MACE-MPA-0 (machine-learned potential) gives NbWGeSi3 (Cm, monoclinic) a lowest optical phonon at the zone centre (negative if imaginary) of 138.0 cm⁻¹.
MACE-MPA-0+D3(BJ) (machine-learned potential) predicts that CuPt-type In0.5Ga0.5P ((0001) biaxial strain, ε = -0.75%) has a lowest optical phonon at the zone centre (negative if imaginary) of 64.92 cm⁻¹.
MACE-MPA-0 (machine-learned potential) gives RuRhAl2 (Fm-3m, cubic) a lowest optical phonon at the zone centre (negative if imaginary) of 206.4 cm⁻¹.
DFT (PBE) predicts that ZrTi2 (P6/mmm, hexagonal) has a lowest optical phonon at the zone centre (negative if imaginary) of 105.9 cm⁻¹.
PET-OMat-S (machine-learned potential) gives ScRe5Sn2C2 (I4/mmm, tetragonal) a lowest optical phonon at the zone centre (negative if imaginary) of -109.4 cm⁻¹.
DFT (PBE) predicts that ordered Hg0.25Zn0.75Te (P3m1, trigonal) has a lowest optical phonon at the zone centre (negative if imaginary) of 21.35 cm⁻¹.
DFT (PBEsol) gives cubic lead titanium oxide (Pm-3m, cubic) a lowest optical phonon at the zone centre (negative if imaginary) of -150.1 cm⁻¹.
DFT (PBEsol) gives ordered Cd0.5Zn0.5O (P-4m2, tetragonal) a lowest optical phonon at the zone centre (negative if imaginary) of 93.17 cm⁻¹.
EAM (force field) gives CoCuAl (Pmmm, orthorhombic) a lowest optical phonon at the zone centre (negative if imaginary) of -74.67 cm⁻¹.
DFT (PBEsol) gives SnO2 (stannic oxide) (P4_2/nmc, tetragonal) a lowest optical phonon at the zone centre (negative if imaginary) of -30.39 cm⁻¹.
PBE+D3(BJ) predicts that cubic CsO4Cl (F-43m) has a lowest optical phonon at the zone centre (negative if imaginary) of 36.28 cm⁻¹.
DFT (PBEsol) gives ordered In0.5Al0.5N (P3m1, trigonal) (under 15 GPa) a lowest optical phonon at the zone centre (negative if imaginary) of 129.8 cm⁻¹.